Computed values

Crystal, System, Theory, Workfunction [eV]
MgTaGe, "(001) thin film, around 14 Å in thickness, indices relative to the ordered structure's axes, outermost Mg exchanged for Cd", DFT (r2SCAN), 4.4